low-density amorphous InGaZnO$_4$ (5.53 g/cm³), O atom (bonded to 1 Ga and 3 Zn; 3.52 Å from the defect) at interstitial H (charge +1; as a hydroxyl; nearest metals Zn at 2.5 Å, Ga at 2.5 Å, Zn at 2.5 Å, Ga at 2.7 Å and Zn at 3.0 Å) by LAK on r2SCAN geometries (remark: such values missed their lab check; a learned potential made the glass) → quadrupole coupling C_Q of ¹⁷O -1.86 MHz